| crystal | space group | system | method | remark | result |
|---|---|---|---|---|---|
| amorphous mixed oxide of indium, gallium and zinc in the atomic proportions 5:1:3 | - | O atom (neighbours Ga at 1.86 Å (which has 4 O), Zn at 1.96 Å (4 O), In at 2.22 Å (6 O), In at 2.41 Å (6 O)), quenched sample no. 4, free of defects | r2SCAN ΔSCF | not checked against measurements; a learned potential made the glass | O 1s core-level binding energy shift relative to the O average in the defect-free film 0.14 eV |
| baddeleyite-type hafnia | - | vacancy–Sn defect pair (Va_{O}–Sn_{Hf}), O site (3 × Hf, 2.04–2.14 Å), q = 0 | r2SCAN | such values missed their lab check | initial-state O 1s core-level binding energy shift relative to the pristine crystal for an atom 3.0 Å from the defect center (higher value of 2 inequivalent site types at that distance) 0.20 eV; initial-state O 1s core-level binding energy shift relative to pristine bulk for an atom 3.1 Å from the defect center (3rd highest value among 3 inequivalent site types at that distance) -0.23 eV; O 1s BE shift vs. defect-free bulk in the initial-state approximation (single atom 3.1 Å from the defect centre, 2nd highest in value of 3 environments at this distance) 0.11 eV; initial-state ΔEB(O 1s), defective minus perfect crystal, for a single atom 3.1 Å from the defect centre (highest signed value of 3 site types there) 0.42 eV; initial-state O 1s core-level binding energy shift relative to the pristine crystal for an atom 3.5 Å from the defect center -0.58 eV; initial-state O 1s core-level binding energy shift relative to the pristine crystal for an atom 3.9 Å from the defect center 0.06 eV |
| the reaction CH3C(CH2)C(CH2)CH2* + O* → CH3C(CH)C(CH2)CH2* + OH* on Ru(10-15) | - | - | harmonic transition-state theory on RPBE//rev-vdW-DF2 | - | log₁₀(k1/s⁻¹), forward step, per site with θ = 1 for each adsorbed reactant, T = 200 °C -5.7; log₁₀(k1/s⁻¹), forward step, per site with θ = 1 for each adsorbed reactant, T = 300 °C -2.4; log₁₀(k1/s⁻¹), forward step, per site with θ = 1 for each adsorbed reactant, T = 400 °C -0.1; log10(k_rev/s⁻¹) at 300 °C, per site at unit coverages -0.5 |
| cobalt monosilicide | P2_13 | Co randomly substituted for Si, 12% Si-site defects, equivalent to 6.2 in every 100 lattice sites, spins initialized ferromagnetically | PBEsol | - | rms displacement u_rms of atoms from their lattice sites 0.08 Å; largest principal strain against the perfect crystal at equal volume (in any cell, uncertain by up to 2 points) 0.5 % |
| amorphous mixed oxide of indium, gallium and zinc in the atomic proportions 3:1:1 | - | In atom (bonded to 5 O; 3.35 Å from the defect) at interstitial H (charge +1; as a hydroxyl; nearest metals In at 2.6 Å, In at 2.7 Å, Zn at 2.9 Å, In at 2.9 Å and In at 3.1 Å) | r2SCAN | not checked against measurements; a learned potential made the glass; without the cell's charged background, about 0.2 eV higher per unit of positive charge; with the core hole its sign may differ | initial-state ΔBE(In 1s) vs. the In mean in the defect-free film 0.19 eV; In 1s binding energy shift in the initial-state approximation, relative to the same atom without the defect 0.02 eV |
| Mo(NH)Br* dissociation to MoNBr* and H* on the Mo/N termination of β-Mo2N(001) | - | - | harmonic transition-state theory on RPBE//rev-vdW-DF2 | - | log10 of the forward rate constant in s⁻¹ at 200 °C 3.4; log10 of the forward rate constant in s⁻¹ at 300 °C 5.0; log10 of the forward rate constant in s⁻¹ at 400 °C 6.2; log10(k_rev/s⁻¹) at 300 °C, per site at unit coverages 3.8 |
| low-density non-crystalline InGaZnO4 (mass density 5.53 g/cm³) | - | O atom (of a hydroxyl; neighbours Ga at 1.92 Å (which has 4 O), Ga at 1.92 Å (4 O); H at 0.983 Å; 0.98 Å from the defect) at interstitial H (charge -1; as a hydroxyl; nearest metals Ga at 2.3 Å, Ga at 2.4 Å, Ga at 3.0 Å, Ga at 3.0 Å and Ga at 3.1 Å) | LAK ΔSCF on r2SCAN geometries | a learned potential made the glass; metals trap two of the electrons, and in HSE06 such forms are almost never as stable as charge +1; includes a lasting rearrangement of the glass; without the cell's charged background, about 0.2 eV higher per unit of positive charge | O 1s core-level binding energy shift relative to the O average in the defect-free film 2.07 eV |
| the reaction MoI2* → MoI* + I* on Si-terminated hexagonal MoSi2(10-11) | - | - | RPBE//rev-vdW-DF2 | the surface itself rearranges | barrier height from the adsorbed reactant to the transition state 0.33 eV |
| (0001) surface of β-Si3N4 bearing 6.0 NH2 and 6.0 NH per square nanometer | - | band of the symmetric C-H stretch of CH3 bonded to C (3 modes per cell) at the reacting site after the step N-H* + Hf(NEtMe)4 → N-Hf(NEtMe)3* + HNEtMe, cell covering 1.5 square nanometres | PBEsol | not checked against measurements; the product may have lower forms; rough, from few k-points | infrared intensity per cell, sum of the two in-plane polarizations 97 km/mol |
| 2H-MoS2 (P63/mmc) with Nb on 12.5% of the Mo sites (2.3×10²¹ cm⁻³) | - | bulk layered crystal, periodic array of neutral dopants, at the undoped r2SCAN+rVV10 lattice, no spin-orbit coupling | r2SCAN on r2SCAN+rVV10 geometries | the same calculation in HSE06 missed its lab check | m_opt (pristine host, rigid-band model, equal hole density) 0.963 m₀; rigid-band unscreened plasma energy of the pristine host at equal hole density 1.82 eV |
| an isolated pair of neutral H and Ca atoms | - | lowest electronic state found, spin-unrestricted | scalar-relativistic r2SCAN | - | expectation value of the S² operator with the atoms 0.25 Å apart 0.76; expectation value of the S² operator with the atoms 0.3 Å apart 0.76; expectation value of the S² operator with the atoms 0.35 Å apart 0.76; expectation value of the S² operator with the atoms 0.4 Å apart 0.76; expectation value of the S² operator with the atoms 0.45 Å apart 0.76; expectation value of the S² operator with the atoms 0.5 Å apart 0.76 |
| methylated amorphous SiO2 with 2.8 × 10¹⁴ Si-CH3/cm² and 1.4 × 10¹⁴ OH/cm² (SiOCH model) | - | hexamethyldisilazane adsorbed, cell footprint 1.45 nm² | transition-state theory on r2SCAN+rVV10 | not checked against measurements; one patch of a glass that a learned potential made; the slab may have a lower form | Arrhenius Ea for molecular desorption at 250 °C 0.88 eV; log10 of the prefactor of molecular desorption in s⁻¹ at 250 °C 18.8; log10[k_des,mol (s⁻¹)] at 150 °C 8.3; log10[k_des,mol (s⁻¹)] at 250 °C 10.4; log10[k_des,mol (s⁻¹)] at 350 °C 11.7; log10[k_des,mol (s⁻¹)] at 450 °C 12.7 |